hydroxylated α-Al2O3(1-102), with 4.1 terminal OH and 4.1 bridging OH per nm², after adsorbing 3.3 HF per nm², reaction HF(g) → HF(surface, split or whole), 1.22 nm² cell
functional: HSE06//r²SCAN+rVV10
remark: not checked against measurements; the starting surface has a lower form
integral reaction energy at this coverage, averaged from zero coverage: -2.16 eV
mean energy change of the reaction on going from 1.6 nm⁻² to this coverage: -2.03 eV

amorphous In-Ga-Zn-O (In:Ga:Zn = 2:1:3), O atom (bonded to 1 In, 1 Ga and 2 Zn; 2.76 Å from the defect) at an O vacancy holding one H (charge -1; as H on metal; the missing O was bonded to 2 In and 1 Ga; nearest metals Ga at 2.0 Å, In at 2.4 Å, In at 2.4 Å, Zn at 3.1 Å and Ga at 3.1 Å)
functional: r²SCAN
remark: not checked against measurements; a learned potential made the glass; it may ionize in a larger cell; metals trap two of the electrons, and in HSE06 such forms are almost never as stable as charge +1; includes a lasting rearrangement of the glass; without the cell's charged background, about 0.2 eV higher per unit of positive charge; with the core hole its sign may differ
initial-state ΔBE(O 1s) vs. the O mean in the defect-free film: -0.22 eV
initial-state O 1s core-level binding energy shift relative to the same atom in the defect-free structure: 0.13 eV

amorphous In-Ga-Zn-O (In:Ga:Zn = 10:1:1), O atom (bonded to 3 In at 2.14 to 2.21 Å), defect-free, quenched sample 7
functional: LAK on r²SCAN geometries
remark: such values missed their lab check; a learned potential made the glass
C_Q(¹⁷O): 2.22 MHz

uncoated TiN(100) substrate, ordered monolayer of the alkyne C12H5F17 (R-C≡CH → RCC* + ½ H2, R = 1H,1H,2H,2H-perfluorodecyl), 3.2 molecules per nm², 2 per cell
functional: rev-vdW-DF2
remark: not checked against measurements
energy of reaction per attached molecule starting from the unfunctionalised substrate and the gas (negative if downhill): -0.94 eV
energy change per unit area on reaction of the gas with the uncoated surface (negative if energy is released): -3.0 eV/nm²
bare-surface work function Φ<sub>0</sub>: 3.18 eV

an O vacancy near the interface of amorphous HfO2 on amorphous In2O3, 0.6 Å into the amorphous In2O3 from interface 1, at a site bonded to 1 Hf + 2 In
functional: TASK
remark: one site in one model; shallow levels aren't counted; a lower state of another sort isn't counted; a lower structure may be missing
stable charge state q at E<sub>F</sub> = E<sub>V</sub> (amorphous In<sub>2</sub>O<sub>3</sub>): 2 e
thermodynamically stable charge state for E<sub>F</sub> at the a-In<sub>2</sub>O<sub>3</sub> CBM: 0.00 e

Mo3Si [Pm-3n], dissolved Y, rich limits set by the pure elements or spontaneous vacancies, ignoring other compounds
functional: optB86b-vdW on r²SCAN geometries
remark: the same calculation in r2SCAN missed its lab check
activation energy for Mo-vacancy-mediated diffusion at equilibrium under Mo-rich conditions, referenced to the most stable site: 4.74 eV
activation energy for Mo-vacancy-mediated diffusion at equilibrium under Si-rich conditions, referenced to the most stable site: 4.33 eV

BH<sub>3</sub>* + Cl* → BH<sub>2</sub>* + HCl* on Rh(211) predosed to 5.6 Cl per nm², 1.07 nm² cell
functional: rev-vdW-DF2
remark: the layer rearranges into a higher form than its reference, and a lower one may exist
transition-state B–H bond length for the bond being broken: 2.29 Å
length of the forming H-Cl bond in the transition state: 1.39 Å
imaginary frequency of the transition state (magnitude, rigid slab): 102 cm^-1
transition-state net Bader charge of the adsorbate: 0.15 e
zero-point energy contribution to the forward activation barrier: -0.02 eV

SiHI<sub>2</sub> on Si-terminated tetragonal WSi<sub>2</sub>(112) with 14.5 preadsorbed F atoms per nm², 1.24 nm² cell
functional: optB88-vdW//rev-vdW-DF2
remark: the same calculation in rev-vdW-DF2 missed its lab check on clean surfaces; the surface itself rearranges; the layer rearranges into a higher form than its reference, and a lower one may exist; an adsorbed state may be short-lived; the layer has a lower arrangement that the search missed; may include a further rebuilding of the surface
E<sub>ads</sub> − E<sub>ads</sub>(clean surface), positive if weaker: 0.75 eV